Computed values

Calculations on a surface Si atom (bonded to 3 Si, and to Si of the adsorbate; 0.3 Å below the adsorbate-free surface's top heavy atom) beside reacted SiH3(NiPr2) (split into C6H16NSi (on Si) and H (on Si)) on bare Si(100) p(2×2) surface with tilted dimers (0.85 nm⁻² coverage) with r2SCAN+rVV10 (remark: other products may be lower) yield a shortest Si–Si bond length of 2.38 Å, a longest Si–Si bond length of 2.39 Å and a Si–Si bond length to the adsorbate of 2.35 Å.